According to DFT (r2SCAN), Co$_8$Ge in I4/mmm has a K$_0$ of 191 GPa.

According to r2SCAN+rVV10, a (1 0 1)-oriented Al$_2$TeS$_2$ surface in I4$_1$md (remark: may be polar) has a surface energy of 0.87 J/m².

According to DFT (r2SCAN), a (3 1 2)-oriented CaBe$_2$Te$_3$ surface in Imm2 has a surface energy of 0.28 J/m².

At the DFT (r2SCAN) level, Sn$_3$WO$_6$ in R$\bar{3}$ shows a high-frequency relative permittivity of 9.63, a minimum optical vibrational frequency of -113 cm-1 and a highest optical phonon frequency for q → 0 including the nonanalytic term of 748 cm-1.

At the r2SCAN+rVV10 level, HgAu$_2$SiTeSe$_3$ in Cm shows a crystallographic density D$_x$ of 7.96 g/cm³, a signed distance to the hull of all other phases (positive above) of 152 meV/atom and a cohesive energy (E$_{coh}$) of 3.10 eV per atom.

According to HSE06 with spin-orbit coupling where it matters, at 300 K, Cu$_6$GeWS$_8$ in F$\bar{4}$3m has a hole density-of-states effective mass (HSE06) of 3.14 m_0.

At the HSEsol level, CuPt-ordered In$_{0.5}$Ga$_{0.5}$As shows a heat of formation of -0.36 eV per atom.

According to hybrid DFT (HSE06), In5GeSb3Te in P1 has a calculated minimum direct band gap of 0.39 eV.